Simulation summary

Calculations on MgBe3H4F4 in C2 with DFT-PBEsol (remark: doubtful: the cell and its end members may not have kept one structure) yield an excess enthalpy over a mechanical mixture of I212121 BeHF and I212121 MgHF of 0.217 meV atom⁻¹.